DFT results

When a Ga atom (bonded to 4 O at 1.84 to 1.90 Å) (the lower in coupling of 2 such) in amorphous InGaZnO4 (defect-free, quenched sample 3) is calculated with LAK on r²SCAN geometries (remark: such values missed their lab check; a learned potential made the glass; the sign means little, as η is near 1), the quadrupole coupling C_Q of ⁷¹Ga is 6.2 MHz.